We ran r2SCAN with HSE06 band edges on Al on Ge's site in wurtzite-stannite Cu2CdGeS4 (Pmn21) and found that its E(0/-) - E_VBM is 0.09 eV and its E_CBM - E(0/-) is 1.59 eV.